First-principles data

Formula & Symmetry & System & Method & Remark & Result \\
\hline
tetragonal Bi3S3Se2 & I4/mmm, no. 139 & - & r²SCAN+D3(BJ) & doubtful: this method may have relaxed the cell to another structure than the given one & electronic density of states near the Fermi level (within about 0.4 eV) 0.279 states/eV per atom \\
tetragonal Al2PtRh2IrMn2 & P-4m2, no. 115 & P-4m2 configuration, 67% heteroatomic pairs & HSEsol & - & electronic density of states near the Fermi level (within about 0.4 eV) 0.143 states/eV per atom; spin polarisation in the vicinity of the Fermi level 22.83 %; maximum local spin moment 4.162 μ_B \\
monoclinic CuLa4O7 & C2/m, no. 12 & under uniaxial strain of +1.6% in the [100] direction, other dimensions fixed & PBEsol & - & electronic density of states near the Fermi level (within about 0.4 eV) 0.065 states/eV per atom; E_strained − E_unstrained 2.322 meV/atom; uniaxial stress (+ tensile, − compressive) 3.385 GPa \\
orthorhombic CuAl3W10Ti2 & Fmm2, no. 42 & +4.5% equibiaxial strain in (001), other strain components zero & HSE06 & - & electronic density of states near the Fermi level (within about 0.4 eV) 0.600 states/eV per atom; E_strained − E_unstrained 101.8 meV/atom; mean in-plane normal stress in the tension-positive convention 21.39 GPa \\
La2Ag2ZnCd & P-3m1 & - & mBEEF & - & electronic density of states near the Fermi level (within about 0.4 eV) 0.700 states/eV per atom \\
tetragonal NiHfSr2O6 & P4/mmm, no. 123 & P4/mmm configuration, 33% heteroatomic pairs & MGGAC & - & electronic density of states near the Fermi level (within about 0.4 eV) 0.388 states/eV per atom; maximum local spin moment 0.798 μ_B \\
Zr4TiTaN6 & Amm2 & -1% biaxial strain in the (100) plane & PBEsol & - & electronic density of states near the Fermi level (within about 0.4 eV) 0.335 states/eV per atom; E_strained − E_unstrained 4.412 meV/atom; mean in-plane normal stress in the tension-positive convention -6.192 GPa \\
SrRuO3 & P63/mmc & - & BEEF-vdW & - & electronic density of states near the Fermi level (within about 0.4 eV) 0.650 states/eV per atom \\
trigonal InSb4Te7 & P-3m1, no. 164 & biaxial ε∥ = -0.8%, (0001) plane & r²SCAN+D3(BJ) & - & electronic density of states near the Fermi level (within about 0.4 eV) 0.226 states/eV per atom; E_strained − E_unstrained 0.813 meV/atom; mean in-plane normal stress in the tension-positive convention -0.577 GPa \\
monoclinic Ni3Pt4CoSi4 & Pm, no. 6 & biaxial ε∥ = -3%, (001) plane & r2SCAN & - & electronic density of states near the Fermi level (within about 0.4 eV) 0.263 states/eV per atom; E_strained − E_unstrained 21.53 meV/atom; mean in-plane normal stress in the tension-positive convention -9.014 GPa \\
orthorhombic Tl6Co5Mn & Cmmm, no. 65 & - & PBEsol & - & electronic density of states near the Fermi level (within about 0.4 eV) 0.986 states/eV per atom; spin polarisation in the vicinity of the Fermi level -40.48 %; maximum local spin moment 3.565 μ_B \\
Y12AlSn3 & P4/mmm & +2.25% shear strain between [110] and [001] & TM & - & electronic density of states near the Fermi level (within about 0.4 eV) 1.314 states/eV per atom \\
orthorhombic AuFe8 & Immm, no. 71 & FM ordering & WC & - & electronic density of states near the Fermi level (within about 0.4 eV) 0.963 states/eV per atom; spin polarisation in the vicinity of the Fermi level -5.60 %; maximum local spin moment 2.446 μ_B \\
Ni3P-type Ta3Ge & - & biaxial ε∥ = +1.5%, (001) plane & r2SCAN & - & electronic density of states near the Fermi level (within about 0.4 eV) 0.600 states/eV per atom; E_strained − E_unstrained 9.148 meV/atom; mean in-plane normal stress in the tension-positive convention 5.708 GPa \\
tetragonal MnIr & P4/mmm, no. 123 & biaxial ε∥ = +1%, (001) plane & HSE06 & - & electronic density of states near the Fermi level (within about 0.4 eV) 0.794 states/eV per atom; maximum local spin moment 3.901 μ_B \\
monoclinic Pt8Fe3 & C2/m, no. 12 & - & r2SCAN & - & electronic density of states near the Fermi level (within about 0.4 eV) 0.743 states/eV per atom; spin polarisation in the vicinity of the Fermi level -17.94 %; polycrystalline shear modulus in the Voigt-Reuss-Hill approximation 80.42 GPa; Young's modulus (Voigt–Reuss–Hill average) 216.9 GPa; maximum local spin moment 3.506 μ_B; Poisson's ratio νH in the Hill approximation 0.349 \\
orthorhombic SnInAu6 & Pmmm, no. 47 & - & rMS-RPBEl & - & electronic density of states near the Fermi level (within about 0.4 eV) 0.337 states/eV per atom \\
monoclinic GaAl2Cr6B6 & C2/m, no. 12 & biaxial ε∥ = +3%, (100) plane & OFR2 & - & electronic density of states near the Fermi level (within about 0.4 eV) 0.648 states/eV per atom \\
orthorhombic InAl2Fe3Co6 & Immm, no. 71 & - & GAM & - & electronic density of states near the Fermi level (within about 0.4 eV) 0.568 states/eV per atom; spin polarisation in the vicinity of the Fermi level -33.88 %; maximum local spin moment 2.921 μ_B \\
hexagonal Al3CuTi2 & P63/mmc, no. 194 & - & PBEsol & - & electronic density of states near the Fermi level (within about 0.4 eV) 0.819 states/eV per atom; spin polarisation in the vicinity of the Fermi level -6.06 %; maximum local spin moment 0.259 μ_B \\
TaMoCN & P3m1 & - & OFR2 & - & electronic density of states near the Fermi level (within about 0.4 eV) 0.398 states/eV per atom \\
rhombohedral Ge3Bi2Te6 & R3m, no. 160 & under 6 GPa & r2SCAN & - & electronic density of states near the Fermi level (within about 0.4 eV) 0.249 states/eV per atom \\
In5AlN4P2 & P3m1 & -2% uniaxial strain along [11-20] & r2SCAN & - & electronic density of states near the Fermi level (within about 0.4 eV) 0.082 states/eV per atom; E_strained − E_unstrained 2.264 meV/atom; uniaxial stress (+ tensile, − compressive) -2.041 GPa \\
trigonal CuGe4 & P3121, no. 152 & - & HSE06 & - & electronic density of states near the Fermi level (within about 0.4 eV) 0.352 states/eV per atom \\